Computed values

Crystal & Space group & System & Theory & Remark & Defect formation energy of the +1 charge state for E_F at the valence band edge [eV] & Defect formation energy of the -1 charge state for E_F at the valence band edge [eV] \\
\hline
AgCdInS3 & Cm, #8 & Mg substitutional on In (Mg(In)), in the growth that favours it most & r2SCAN+rVV10 with HSE06 band edges & further charges may be stable & 1.63 & 1.05 \\